Calculated properties

Crystal & Space group & System & Theory & Result \\
\hline
tetragonal CsI$_3$Pb & - & (001) biaxial strain, ε = -1% & PET-MAD-S 1.6+D3(BJ) (machine-learned potential) & E(ε) − E(0) 1.047 meV per atom; mean in-plane stress (negative in compression) -0.359 GPa \\
Cd$_2$MgTe$_3$ & P3m1 & (0001) biaxial strain, ε = -1% & PET-OMat-S+D3(BJ) (machine-learned potential) & E(ε) − E(0) 1.354 meV per atom; mean in-plane stress (negative in compression) -0.651 GPa \\
Ge$_3$Se$_2$SnTe$_2$ & Pm & (001) biaxial strain, ε = -1% & rev-vdW-DF2 & E(ε) − E(0) 1.521 meV per atom; mean in-plane stress (negative in compression) -0.867 GPa \\
B2 MgAg & Pm-3m & -0.75% biaxial strain in the (111) plane & EAM (force field) & E(ε) − E(0) 1.126 meV per atom; mean in-plane stress (negative in compression) -1.238 GPa \\
O$_4$Ru & C2/c & +1.6% uniaxial deformation along [001], cell otherwise fixed & PET-OMAD-S+D3(BJ) (machine-learned potential) & E(ε) − E(0) 0.317 meV per atom; applied uniaxial stress (σ > 0 for tension) 0.364 GPa \\
stannite-type CdCu$_2$Se$_4$Sn & - & +3% uniaxial deformation along [110], cell otherwise fixed & PET-MAD-S 1.6+D3(BJ) (machine-learned potential) & E(ε) − E(0) 6.324 meV per atom; applied uniaxial stress (σ > 0 for tension) 2.720 GPa \\
GeN$_8$Si$_5$ & I-4 & (001) biaxial strain, ε = +1.6% & GFN1-xTB (tight binding) & E(ε) − E(0) 5.015 meV per atom; mean in-plane stress (negative in compression) 4.701 GPa \\
half-Heusler LiMgP & F-43m & +0.5% uniaxial strain along [110] & PET-OMat-S (machine-learned potential) & E(ε) − E(0) 0.139 meV per atom; applied uniaxial stress (σ > 0 for tension) 0.498 GPa \\
TiTaC2 & R3m & +1% biaxial strain in the (0001) plane & PET-MAD-S 1.6 (machine-learned potential) & E(ε) − E(0) 2.933 meV per atom; mean in-plane stress (negative in compression) 3.360 GPa \\
Hg$_5$Se$_2$Te$_3$ & R3m & (001) in-plane biaxial strain of +3%, no out-of-plane cell relaxation & Stillinger-Weber (force field) & E(ε) − E(0) 17.58 meV per atom; mean in-plane stress (negative in compression) 2.838 GPa \\
wurtzite BeO & P63mc & -0.8% uniaxial strain along [0001] & PET-OMAD-S+D3(BJ) (machine-learned potential) & E(ε) − E(0) 0.646 meV per atom; applied uniaxial stress (σ > 0 for tension) -3.812 GPa \\
As$_2$HKO$_6$ & P2$_1$/c & (100) in-plane biaxial strain of +3.6%, no out-of-plane cell relaxation & DFT (PBE) & E(ε) − E(0) 8.157 meV per atom; mean in-plane stress (negative in compression) 2.174 GPa \\
GaInSe$_2$ & P4/mmm & (001) biaxial strain, ε = +1.5% & PET-OMAD-S (machine-learned potential) & E(ε) − E(0) 2.670 meV per atom; mean in-plane stress (negative in compression) 1.226 GPa \\
Cd$_3$S$_2$Te & P3m1 & (0001) biaxial strain, ε = -2% & DFT (PBE) & E(ε) − E(0) 6.138 meV per atom; mean in-plane stress (negative in compression) -1.658 GPa \\
As$_2$MgO$_8$Si & Amm2 & uniaxially strained by +1% along [010] & r2SCAN meta-GGA & E(ε) − E(0) 0.870 meV per atom; applied uniaxial stress (σ > 0 for tension) 2.780 GPa \\
Ge2SiN4 & P21/m & +1.6% biaxial strain in the (001) plane & PET-OMAD-S+D3(BJ) (machine-learned potential) & E(ε) − E(0) 6.676 meV per atom; mean in-plane stress (negative in compression) 5.709 GPa \\